Ge on S's site in free-standing monolayer 2H-WS2 by rev-vdW-DF2 (remark: not checked against measurements) → formation energy when neutral (from diamond-structure Ge and α-S) 3.50 eV
Te substituting for S in free-standing monolayer 2H-MoS2 by HSE06 (remark: a lower bound, as the guest's own compounds aren't counted; not checked against measurements) → formation energy when neutral (Mo-rich, with Te from solid Te) -0.42 eV, formation energy when neutral (S-rich, with Te from solid Te) 1.04 eV
Pb on Se's site in free-standing monolayer 2H-WSe2 by r²SCAN+rVV10 (remark: a lower bound, as the guest's own compounds aren't counted; not checked against measurements) → formation energy when neutral (W-rich, with Pb from fcc Pb) 2.17 eV, formation energy when neutral (Se-rich, with Pb from fcc Pb) 2.98 eV